r2SCAN + T-matrix and Boltzmann transport predicts that Zn on the Al site in alpha-Al₂O₃ (defects of charge -1 at 1 × 10²⁰ cm⁻³, no scattering by free electrons or holes) (remark: this method missed its lab check on dopants that give free carriers; the defect's scattering is probably a little low) has an average inverse relaxation time for phonon-defect scattering at 2 THz of 0.36 ns⁻¹, an average inverse relaxation time for phonon-defect scattering at 3 THz of 3.2 ns⁻¹, an average inverse relaxation time for phonon-defect scattering at 4 THz of 44 ns⁻¹, an average inverse relaxation time for phonon-defect scattering at 6 THz of 160 ns⁻¹, an average inverse relaxation time for phonon-defect scattering at 8 THz of 85 ns⁻¹ and an average inverse relaxation time for phonon-defect scattering at 12 THz of 110 ns⁻¹.
HSE06 (partly with r2SCAN force constants) + T-matrix and Boltzmann transport gives a H substitutional in diamond (C) (Q = -1 e, N_unpaired = 2, off-site relaxation of H, free-carrier scattering omitted, N_defect = 1 x 10^20 cm^-3) (remark: the same calculation in r2SCAN missed its lab check on dopants that give free carriers; leaves out scattering by the defect's spin or reorientation; from a small supercell, whose images affect the defect strongly) an average inverse relaxation time for phonon-defect scattering at 4 THz of 0.34 ns⁻¹, an average inverse relaxation time for phonon-defect scattering at 6 THz of 1.8 ns⁻¹, an average inverse relaxation time for phonon-defect scattering at 8 THz of 6.2 ns⁻¹, an average inverse relaxation time for phonon-defect scattering at 12 THz of 44 ns⁻¹, an average inverse relaxation time for phonon-defect scattering at 16 THz of 150 ns⁻¹ and an average inverse relaxation time for phonon-defect scattering at 24 THz of 110 ns⁻¹.
r2SCAN + T-matrix and Boltzmann transport predicts that Zr on the Ga site in GaAs (defects of charge +1 at 1 × 10²⁰ cm⁻³, no scattering by free electrons or holes) (remark: this method missed its lab check on dopants that give free carriers; the defect's scattering is probably a little low) has an average inverse relaxation time for phonon-defect scattering at 0.5 THz of 0.089 ns⁻¹, an average inverse relaxation time for phonon-defect scattering at 1 THz of 1.9 ns⁻¹, an average inverse relaxation time for phonon-defect scattering at 1.5 THz of 19 ns⁻¹, an average inverse relaxation time for phonon-defect scattering at 2 THz of 110 ns⁻¹, an average inverse relaxation time for phonon-defect scattering at 3 THz of 43 ns⁻¹ and an average inverse relaxation time for phonon-defect scattering at 4 THz of 6.5 ns⁻¹.
PBEsol (partly with r2SCAN force constants) + T-matrix and Boltzmann transport gives Be on the Si site in beta-SiC (defects of charge -2 at 1 × 10²⁰ cm⁻³, no scattering by free electrons or holes) (remark: the same calculation in r2SCAN missed its lab check on dopants that give free carriers; the defect's scattering is probably a little low; the change in the bonds probably reaches beyond the atoms calculated) an average inverse relaxation time for phonon-defect scattering at 2 THz of 0.055 ns⁻¹, an average inverse relaxation time for phonon-defect scattering at 3 THz of 0.26 ns⁻¹, an average inverse relaxation time for phonon-defect scattering at 4 THz of 0.74 ns⁻¹, an average inverse relaxation time for phonon-defect scattering at 6 THz of 4.0 ns⁻¹, an average inverse relaxation time for phonon-defect scattering at 8 THz of 25 ns⁻¹ and an average inverse relaxation time for phonon-defect scattering at 12 THz of 85 ns⁻¹.
HSE06 (partly with r2SCAN force constants) + T-matrix and Boltzmann transport gives a Zn interstitial in cubic BAs (defects of charge +2 at 1 × 10²⁰ cm⁻³, no scattering by free electrons or holes) (remark: the same calculation in r2SCAN missed its lab check on dopants that give free carriers) an average inverse relaxation time for phonon-defect scattering at 1.5 THz of 0.34 ns⁻¹, an average inverse relaxation time for phonon-defect scattering at 2 THz of 1.4 ns⁻¹, an average inverse relaxation time for phonon-defect scattering at 3 THz of 20 ns⁻¹, an average inverse relaxation time for phonon-defect scattering at 4 THz of 130 ns⁻¹, an average inverse relaxation time for phonon-defect scattering at 6 THz of 90 ns⁻¹ and an average inverse relaxation time for phonon-defect scattering at 8 THz of 64 ns⁻¹.
HSE06 (partly with r2SCAN force constants) + T-matrix and Boltzmann transport gives an O interstitial in AlN (uncharged defects, concentration 1×10^20 cm^-3) (remark: the same calculation in r2SCAN missed its lab check) an average inverse relaxation time for phonon-defect scattering at 2 THz of 0.49 ns⁻¹, an average inverse relaxation time for phonon-defect scattering at 3 THz of 3.0 ns⁻¹, an average inverse relaxation time for phonon-defect scattering at 4 THz of 16 ns⁻¹, an average inverse relaxation time for phonon-defect scattering at 6 THz of 120 ns⁻¹, an average inverse relaxation time for phonon-defect scattering at 8 THz of 93 ns⁻¹ and an average inverse relaxation time for phonon-defect scattering at 12 THz of 53 ns⁻¹.
HSE06 (partly with r2SCAN force constants) + T-matrix and Boltzmann transport gives Co on the Mg site in MgO (defects of charge +1 at 1 × 10²⁰ cm⁻³, no scattering by free electrons or holes) (remark: the same calculation in r2SCAN missed its lab check on dopants that give free carriers; the defect's scattering is probably a little low) an average inverse relaxation time for phonon-defect scattering at 2 THz of 0.19 ns⁻¹, an average inverse relaxation time for phonon-defect scattering at 3 THz of 1.1 ns⁻¹, an average inverse relaxation time for phonon-defect scattering at 4 THz of 4.7 ns⁻¹, an average inverse relaxation time for phonon-defect scattering at 6 THz of 49 ns⁻¹, an average inverse relaxation time for phonon-defect scattering at 8 THz of 77 ns⁻¹ and an average inverse relaxation time for phonon-defect scattering at 12 THz of 86 ns⁻¹.
HSE06 (partly with r2SCAN force constants) + T-matrix and Boltzmann transport gives W on In's site in zinc-blende InP (space group F-43m) (charge +1, 2 unpaired electrons, no free-carrier scattering, 1e20 defects/cm³) (remark: the same calculation in r2SCAN missed its lab check on dopants that give free carriers; the defect's scattering is probably a little low; leaves out scattering by the defect's spin or reorientation) an average inverse relaxation time for phonon-defect scattering at 0.5 THz of 0.022 ns⁻¹, an average inverse relaxation time for phonon-defect scattering at 1 THz of 0.49 ns⁻¹, an average inverse relaxation time for phonon-defect scattering at 1.5 THz of 4.8 ns⁻¹, an average inverse relaxation time for phonon-defect scattering at 2 THz of 19 ns⁻¹ and an average inverse relaxation time for phonon-defect scattering at 3 THz of 20 ns⁻¹.
r2SCAN + T-matrix and Boltzmann transport gives oxygen vacancies in bixbyite In₂O₃ (space group Ia3̄, No. 206) (defects of charge +2 at 1 × 10²⁰ cm⁻³, no scattering by free electrons or holes) (remark: this method missed its lab check on dopants that give free carriers; the defect's scattering is probably a little low; the change in the bonds probably reaches beyond the atoms calculated; a lower structure may have been missed; this charge state may not be the stable one) an average inverse relaxation time for phonon-defect scattering at 0.5 THz of 0.042 ns⁻¹, an average inverse relaxation time for phonon-defect scattering at 1 THz of 0.68 ns⁻¹, an average inverse relaxation time for phonon-defect scattering at 1.5 THz of 3.6 ns⁻¹, an average inverse relaxation time for phonon-defect scattering at 2 THz of 13 ns⁻¹, an average inverse relaxation time for phonon-defect scattering at 3 THz of 68 ns⁻¹ and an average inverse relaxation time for phonon-defect scattering at 4 THz of 63 ns⁻¹.
r2SCAN + T-matrix and Boltzmann transport gives P on the O site in GaInZnO₄ (space group R3m, No. 160) (ordered cell, site: O (nearest neighbors 3 Ga, 1 Zn), charge state: +1, P off-site after relaxation, defect conc.: 1e20 cm^-3, carrier scattering excluded) (remark: this method missed its lab check on dopants that give free carriers; the defect's scattering is probably a little low; the real, disordered material conducts heat much less well) an average inverse relaxation time for phonon-defect scattering at 0.5 THz of 0.039 ns⁻¹, an average inverse relaxation time for phonon-defect scattering at 1 THz of 0.80 ns⁻¹, an average inverse relaxation time for phonon-defect scattering at 1.5 THz of 5.9 ns⁻¹, an average inverse relaxation time for phonon-defect scattering at 2 THz of 43 ns⁻¹, an average inverse relaxation time for phonon-defect scattering at 3 THz of 73 ns⁻¹ and an average inverse relaxation time for phonon-defect scattering at 4 THz of 110 ns⁻¹.
PBEsol (partly with r2SCAN force constants) + T-matrix and Boltzmann transport gives As on the O site in ZnO (defects of charge -1 at 1 × 10²⁰ cm⁻³, no scattering by free electrons or holes) (remark: the same calculation in r2SCAN missed its lab check on dopants that give free carriers; the defect's scattering is probably a little low) an average inverse relaxation time for phonon-defect scattering at 1.5 THz of 33 ns⁻¹, an average inverse relaxation time for phonon-defect scattering at 2 THz of 140 ns⁻¹, an average inverse relaxation time for phonon-defect scattering at 3 THz of 64 ns⁻¹ and an average inverse relaxation time for phonon-defect scattering at 4 THz of 69 ns⁻¹.